DFT results

Task: estimate the a mean-field microkinetic model on optB88-vdW//rev-vdW-DF2 (worse than guessing on published processes) result for thermal ALD of Rh on Rh(211) from [RhCl(CO)2]2, then H2O (doses: 10 Pa for 2 s then 100 Pa for 10 s, with 5 s purges) (remark: this model missed its lab check; every site acts as a step edge in the model; the model has no sink for the precursor's carbon, so any that stays limits growth; no sign that the precursor is stable; near this end, growth may be false, as it's under a layer whose volatility is assumed).
Answer: highest temperature of the ALD window (scanned from 50 to 400 °C) 200 °C